First-principles data

Task: estimate the Stillinger-Weber (force field) result for Hg₅S₂Se₂Te (space group I4̄m2, tetragonal).
Answer: Voigt–Reuss–Hill shear modulus 18.29 GPa, Young's modulus (Voigt–Reuss–Hill average) 49.31 GPa, elastic modulus C11 76.93 GPa, elastic modulus C12 37.38 GPa, elastic modulus C13 46.04 GPa and elastic modulus C33 74.35 GPa

Task: estimate the PET-OMat-S (machine-learned potential) result for Li₂Sr (space group Fd3̄m, cubic).
Answer: Voigt–Reuss–Hill shear modulus 2.30 GPa, Young's modulus (Voigt–Reuss–Hill average) 6.52 GPa, elastic modulus C11 13.64 GPa, elastic modulus C12 12.08 GPa, elastic modulus C44 4.57 GPa and ν_H 0.414

Task: estimate the SevenNet-0 (machine-learned potential) result for AgNaS (space group Pnma, orthorhombic).
Answer: Voigt–Reuss–Hill shear modulus 10.50 GPa, Young's modulus (Voigt–Reuss–Hill average) 27.23 GPa, ν_H 0.297, aggregate compressional wave velocity V_P 3.093 km s⁻¹, polycrystalline transverse sound velocity 1.663 km s⁻¹ and Debye characteristic temperature from elastic data 192.3 K

Q: What does PBE+D3(BJ) give for SiTeZr (space group P4/nmm, tetragonal)?
A: The Voigt–Reuss–Hill shear modulus is 60.60 GPa, the Young's modulus (Voigt–Reuss–Hill average) is 144.5 GPa, the elastic modulus C11 is 202.2 GPa, the elastic modulus C12 is 50.24 GPa, the elastic modulus C13 is 55.69 GPa and the elastic modulus C33 is 70.68 GPa.

Q: What does PET-OMat-S (machine-learned potential) give for As₂CdSn (space group P4̄m2, tetragonal)?
A: The Voigt–Reuss–Hill shear modulus is 18.44 GPa, the Young's modulus (Voigt–Reuss–Hill average) is 48.47 GPa, the energy per atom referenced to the I4̄2d structure is 14.78 meV per atom, the ν_H is 0.314, the aggregate compressional wave velocity V_P is 3.568 km s⁻¹ and the polycrystalline transverse sound velocity is 1.857 km s⁻¹.
In the lab, As2CdSn (I-42d) shows a Young's modulus of 75.3 GPa and a transverse speed of sound of 2.06 km/s.

Task: estimate the SevenNet-0 (machine-learned potential) result for Sn2CGe (space group P3m1) (remark: doubtful: it relaxed to a cell whose proportions differ from the given one's by over 8%).
Answer: Voigt–Reuss–Hill shear modulus 19.83 GPa, Young's modulus (Voigt–Reuss–Hill average) 54.32 GPa, elastic modulus C11 91.68 GPa, elastic modulus C12 50.32 GPa, elastic modulus C13 59.34 GPa and elastic modulus C33 110.3 GPa

Task: estimate the MACE-MPA-0 (machine-learned potential) result for C₄NbTa₃ (space group C2/c, monoclinic).
Answer: Voigt–Reuss–Hill shear modulus 207.5 GPa, Young's modulus (Voigt–Reuss–Hill average) 525.0 GPa, highest Γ-point phonon frequency of the simulation cell 681.7 cm⁻¹ and energy relative to the C2/m ordering with 42% unlike pairs 0.349 meV per atom

Q: What does MACE-MPA-0 (machine-learned potential) give for SrBaRhO4 (space group I4mm)?
A: The Voigt–Reuss–Hill shear modulus is 45.44 GPa, the Young's modulus (Voigt–Reuss–Hill average) is 118.3 GPa, the elastic modulus C11 is 166.7 GPa, the elastic modulus C12 is 66.81 GPa, the elastic modulus C13 is 61.47 GPa and the elastic modulus C33 is 182.2 GPa.

Task: estimate the LDA result for diamond cubic Si (space group Fd3̄m, cubic).
Answer: Voigt–Reuss–Hill shear modulus 65.84 GPa, Young's modulus (Voigt–Reuss–Hill average) 161.0 GPa, elastic modulus C11 163.9 GPa, elastic modulus C12 63.08 GPa and elastic modulus C44 78.70 GPa
Experimentally, Si (Fd-3m) has a shear modulus of 65.97 GPa (298 K), a Young's modulus of 161 GPa (polycrystal, approximate value), a C11 of 166 GPa (cubic, single crystal, 298 K), a C12 of 64 GPa (cubic, single crystal, 298 K) and a C44 of 79.59 GPa (diamond cubic, single crystal).

Task: estimate the MACE-MPA-0 (machine-learned potential) result for RbLaRu2O6 (space group P4/mmm).
Answer: Voigt–Reuss–Hill shear modulus 57.30 GPa, Young's modulus (Voigt–Reuss–Hill average) 154.8 GPa, elastic modulus C11 222.5 GPa, elastic modulus C12 137.2 GPa, elastic modulus C13 139.6 GPa and elastic modulus C33 286.2 GPa

Q: What does MACE-MPA-0 (machine-learned potential) give for Co₇Pd₆Pt (space group P4/mmm, tetragonal)?
A: The Voigt–Reuss–Hill shear modulus is 91.23 GPa, the Young's modulus (Voigt–Reuss–Hill average) is 235.0 GPa, the elastic modulus C11 is 325.8 GPa, the elastic modulus C12 is 72.03 GPa, the elastic modulus C13 is 148.8 GPa and the elastic modulus C33 is 272.5 GPa.

Task: estimate the AM05 result for MoN₂ (space group P6₃/mmc, hexagonal).
Answer: Voigt–Reuss–Hill shear modulus 217.6 GPa, Young's modulus (Voigt–Reuss–Hill average) 540.8 GPa, elastic modulus C11 546.4 GPa, elastic modulus C12 186.9 GPa and elastic modulus C13 201.4 GPa

Q: What does Stillinger-Weber (force field) give for CdS₃SeZn₃ (space group Cm, monoclinic)?
A: The Voigt–Reuss–Hill shear modulus is 35.91 GPa, the Young's modulus (Voigt–Reuss–Hill average) is 93.82 GPa, the ν_H is 0.306, the aggregate compressional wave velocity V_P is 5.290 km s⁻¹, the polycrystalline transverse sound velocity is 2.794 km s⁻¹ and the Debye characteristic temperature from elastic data is 332.8 K.

Task: estimate the SevenNet-0 (machine-learned potential) result for O₂Sc₂Te (space group I4/mmm, tetragonal).
Answer: Voigt–Reuss–Hill shear modulus 30.47 GPa, Young's modulus (Voigt–Reuss–Hill average) 80.30 GPa, elastic modulus C11 158.8 GPa, elastic modulus C12 81.62 GPa, elastic modulus C13 34.20 GPa and elastic modulus C33 90.71 GPa

Task: estimate the SevenNet-0+D3(BJ) (machine-learned potential) result for O₄SiTi (space group I4₁md, tetragonal).
Answer: Voigt–Reuss–Hill shear modulus 132.1 GPa, Young's modulus (Voigt–Reuss–Hill average) 340.8 GPa, elastic modulus C11 509.2 GPa, elastic modulus C12 42.15 GPa, elastic modulus C13 202.8 GPa and elastic modulus C33 580.8 GPa

Q: What does PET-MAD-S 1.6 (machine-learned potential) give for Ba2Cu2CS (space group P-6m2)?
A: The Voigt–Reuss–Hill shear modulus is 13.13 GPa, the Young's modulus (Voigt–Reuss–Hill average) is 36.62 GPa, the elastic modulus C11 is 78.43 GPa, the elastic modulus C12 is 74.53 GPa, the elastic modulus C13 is 25.34 GPa and the elastic modulus C33 is 117.0 GPa.